Task: estimate the r2SCAN meta-GGA result for CoAl (Pm$\bar{3}$m) (in tension along [110], other stresses relaxed) (remark: not checked against measurements; run without spin, though a magnetic state lies lower at the highest stress; approximate; only a few wavevectors were tested).
Answer: critical true stress σ$_c$ (elastic instability occurs first) 30.2 GPa and engineering strain at which the crystal first becomes unstable in tension 11.5 %